First-principles data

Within r2SCAN with half a core hole, the mean spectrum of 56 random O atoms in non-crystalline In–Ga–Zn oxide with [In]:[Ga]:[Zn] = 3:1:2 (defects: none, broadening: 1 eV, energy calibration: ZnO peak (expt.)) (remark: such values missed their lab check; a learned potential made the glass) is found to have an onset energy of the oxygen K-edge NEXAFS spectrum at the 0.25 Mb level of 531.56 eV, a spectral centroid Ec of the oxygen K-edge absorption in the range 528 to 548 eV of 538.66 eV, an O K-edge XAS peak position (1st of 2 peaks) of 534.6 eV and an energy position of oxygen K-edge XANES peak 2 of 2 of 537.4 eV. An O atom (neighbours Zn at 1.92 Å (which has 4 O), In at 2.10 Å (6 O), In at 2.15 Å (6 O), In at 2.25 Å (6 O)) in non-crystalline In–Ga–Zn oxide with [In]:[Ga]:[Zn] = 2:1:3 (no defects, quench no. 1, restructured to lower energy, spectral broadening 1 eV, energy calibration based on the experimental peak position of ZnO) was studied in r2SCAN with half a core hole (remark: such values missed their lab check; a learned potential made the glass), where its onset energy of the oxygen K-edge NEXAFS spectrum at the 0.25 Mb level equals 531.72 eV, its spectral centroid Ec of the oxygen K-edge absorption in the range 528 to 548 eV equals 538.97 eV, its O K-edge XAS peak position (1st of 3 peaks) equals 533.9 eV, its energy position of oxygen K-edge XANES peak 2 of 3 equals 535.8 eV and its E_peak (O K-edge absorption, peak 3 of 3) equals 541.9 eV. Within LAK with a full core hole on r2SCAN geometries, an O atom (neighbours In at 2.03 Å (which has 5 O), In at 2.07 Å (6 O), In at 2.17 Å (6 O)) in a-In₂O₃ (sample 7, generated by quenching, no defect introduced, smeared by 1 eV, energy axis anchored to the peak position measured for ZnO) (remark: such values missed their lab check; a learned potential made the glass) is found to have an onset energy of the oxygen K-edge NEXAFS spectrum at the 0.25 Mb level of 531.13 eV, a spectral centroid Ec of the oxygen K-edge absorption in the range 528 to 548 eV of 538.27 eV, an O K-edge XAS peak position (1st of 3 peaks) of 533.3 eV, an energy position of oxygen K-edge XANES peak 2 of 3 of 538.5 eV and an E_peak (O K-edge absorption, peak 3 of 3) of 542.0 eV. Within r2SCAN with a full core hole, an O atom (neighbours Ga at 1.92 Å (which has 4 O), In at 2.03 Å (4 O), In at 2.11 Å (5 O), Zn at 2.38 Å (5 O)) in non-crystalline In–Ga–Zn oxide with [In]:[Ga]:[Zn] = 4:2:3 (sample 6, generated by quenching, no defect introduced, smeared by 1 eV, energy axis anchored to the peak position measured for ZnO) (remark: such values missed their lab check; a learned potential made the glass) is found to have an onset energy of the oxygen K-edge NEXAFS spectrum at the 0.25 Mb level of 531.79 eV, a spectral centroid Ec of the oxygen K-edge absorption in the range 528 to 548 eV of 538.43 eV, an O K-edge XAS peak position (1st of 2 peaks) of 533.5 eV and an energy position of oxygen K-edge XANES peak 2 of 2 of 536.6 eV. An O atom (neighbours Ga at 1.88 Å (which has 4 O), Ga at 1.90 Å (4 O), Ga at 1.94 Å (4 O); 2.56 Å from the defect) at an O vacancy (charge 0; the missing O was bonded to 3 Ga; nearest metals Ga at 1.4 Å, Ga at 1.8 Å, Ga at 2.2 Å, Ga at 2.8 Å and Ga at 3.0 Å) in a-Ga₂O₃ (1 eV broadening, energies calibrated against the measured ZnO peak) was studied in r2SCAN with half a core hole (remark: such values missed their lab check; a learned potential made the glass), where its onset energy of the oxygen K-edge NEXAFS spectrum at the 0.25 Mb level equals 532.80 eV, its spectral centroid Ec of the oxygen K-edge absorption in the range 528 to 548 eV equals 539.18 eV, its O K-edge XAS peak position (1st of 3 peaks) equals 535.1 eV, its energy position of oxygen K-edge XANES peak 2 of 3 equals 539.1 eV and its E_peak (O K-edge absorption, peak 3 of 3) equals 542.4 eV. Within r2SCAN with half a core hole, an O atom (neighbours In at 1.99 Å (which has 4 O), In at 2.15 Å (5 O), In at 2.21 Å (5 O); 1.94 Å from the defect) at an O vacancy (charge +2; the missing O was bonded to 3 In; nearest metals In at 1.9 Å, In at 2.0 Å, In at 2.2 Å, In at 3.7 Å and In at 3.9 Å) in amorphous InZnO_x (In/Zn = 5/1) (1 eV broadening, energies calibrated against the measured ZnO peak) (remark: such values missed their lab check; a learned potential made the glass) is found to have an onset energy of the oxygen K-edge NEXAFS spectrum at the 0.25 Mb level of 530.50 eV, a spectral centroid Ec of the oxygen K-edge absorption in the range 528 to 548 eV of 537.92 eV, an O K-edge XAS peak position (1st of 3 peaks) of 532.7 eV, an energy position of oxygen K-edge XANES peak 2 of 3 of 536.1 eV and an E_peak (O K-edge absorption, peak 3 of 3) of 540.0 eV. Within r2SCAN with a full core hole, an O atom (neighbours Zn at 2.00 Å (which has 4 O), Zn at 2.00 Å (4 O), Zn at 2.09 Å (4 O), In at 2.16 Å (5 O); 3.21 Å from the defect) at an O vacancy (charge 0; the missing O was bonded to 2 In and 2 Zn; nearest metals In at 1.5 Å, In at 2.0 Å, Zn at 2.5 Å, Zn at 2.9 Å and Zn at 3.0 Å) in amorphous In-Zn oxide (In:Zn = 1:3) (1 eV broadening, energy scale calibrated to ZnO's measured peak) (remark: such values missed their lab check; a learned potential made the glass; includes a lasting rearrangement of the glass) is found to have an onset energy of the oxygen K-edge NEXAFS spectrum at the 0.25 Mb level of 532.04 eV, a spectral centroid Ec of the oxygen K-edge absorption in the range 528 to 548 eV of 538.29 eV, an O K-edge XAS peak position (1st of 2 peaks) of 533.5 eV and an energy position of oxygen K-edge XANES peak 2 of 2 of 545.0 eV. An O atom (neighbours Zn at 1.91 Å (which has 4 O), In at 2.09 Å (5 O), In at 2.10 Å (5 O); 1.72 Å from the defect) at an O vacancy (charge +2; the missing O was bonded to 3 In and 1 Zn; nearest metals Zn at 2.4 Å, In at 2.4 Å, In at 2.5 Å, In at 2.7 Å and In at 2.9 Å) in amorphous In-Ga-Zn oxide (In:Ga:Zn = 1:3:6) (1 eV broadening, energy scale calibrated to ZnO's measured peak) was studied in r2SCAN with a full core hole (remark: such values missed their lab check; a learned potential made the glass; includes a lasting rearrangement of the glass), where its onset energy of the oxygen K-edge NEXAFS spectrum at the 0.25 Mb level equals 531.30 eV, its spectral centroid Ec of the oxygen K-edge absorption in the range 528 to 548 eV equals 538.53 eV, its O K-edge XAS peak position (1st of 3 peaks) equals 533.4 eV, its energy position of oxygen K-edge XANES peak 2 of 3 equals 539.0 eV and its E_peak (O K-edge absorption, peak 3 of 3) equals 541.1 eV. An O atom (neighbours Zn at 1.88 Å (which has 4 O), Zn at 1.93 Å (4 O), In at 2.07 Å (5 O); 3.32 Å from the defect) at an O vacancy (charge 0; the missing O was bonded to 3 In; nearest metals In at 1.8 Å, In at 1.9 Å, In at 2.3 Å, Zn at 3.1 Å and Zn at 3.2 Å) in amorphous In-Zn oxide (In:Zn = 1:5) (1 eV broadening, energy scale calibrated to ZnO's measured peak) was studied in r2SCAN with half a core hole (remark: such values missed their lab check; a learned potential made the glass), where its onset energy of the oxygen K-edge NEXAFS spectrum at the 0.25 Mb level equals 530.08 eV, its spectral centroid Ec of the oxygen K-edge absorption in the range 528 to 548 eV equals 538.72 eV, its O K-edge XAS peak position (1st of 5 peaks) equals 530.7 eV, its energy position of oxygen K-edge XANES peak 2 of 5 equals 533.7 eV, its E_peak (O K-edge absorption, peak 3 of 5) equals 536.5 eV and its 4th peak energy in O K-XANES (of 5 peaks) equals 541.3 eV. Within r2SCAN with half a core hole, an O atom (of a hydroxyl; neighbours Ga at 1.85 Å (which has 4 O), In at 2.22 Å (6 O); H at 0.969 Å; 0.97 Å from the defect) at interstitial H (charge +1; as a hydroxyl; nearest metals Ga at 2.5 Å, In at 2.7 Å, Ga at 2.8 Å, In at 3.1 Å and Ga at 3.2 Å) in non-crystalline In–Ga–Zn oxide with [In]:[Ga]:[Zn] = 1:4:1 (1 eV broadening, energies calibrated against the measured ZnO peak) (remark: such values missed their lab check; a learned potential made the glass) is found to have an onset energy of the oxygen K-edge NEXAFS spectrum at the 0.25 Mb level of 534.15 eV, a spectral centroid Ec of the oxygen K-edge absorption in the range 528 to 548 eV of 540.24 eV and an energy of the sole O K-edge XANES peak of 539.3 eV. Within r2SCAN with a full core hole, an O atom (neighbours Zn at 1.93 Å (which has 4 O), Zn at 2.12 Å (4 O), In at 2.12 Å (5 O), In at 2.24 Å (6 O)) in amorphous In-Zn oxide (In:Zn = 2:1) (defect-free, quenched sample 6, 1 eV broadening, energy scale calibrated to ZnO's measured peak) (remark: such values missed their lab check; a learned potential made the glass) is found to have an onset energy of the oxygen K-edge NEXAFS spectrum at the 0.25 Mb level of 531.72 eV, a spectral centroid Ec of the oxygen K-edge absorption in the range 528 to 548 eV of 538.43 eV, an O K-edge XAS peak position (1st of 2 peaks) of 533.8 eV and an energy position of oxygen K-edge XANES peak 2 of 2 of 537.0 eV. An O atom (neighbours Zn at 1.90 Å (which has 5 O), Zn at 1.90 Å (4 O), Zn at 1.94 Å (4 O)) in amorphous In-Ga-Zn oxide (In:Ga:Zn = 1:1:4) (defect-free, quenched sample 5, 1 eV broadening, energy scale calibrated to ZnO's measured peak) was studied in LAK with a full core hole on r2SCAN geometries (remark: such values missed their lab check; a learned potential made the glass), where its onset energy of the oxygen K-edge NEXAFS spectrum at the 0.25 Mb level equals 531.58 eV, its spectral centroid Ec of the oxygen K-edge absorption in the range 528 to 548 eV equals 538.63 eV, its O K-edge XAS peak position (1st of 3 peaks) equals 533.6 eV, its energy position of oxygen K-edge XANES peak 2 of 3 equals 541.3 eV and its E_peak (O K-edge absorption, peak 3 of 3) equals 543.0 eV.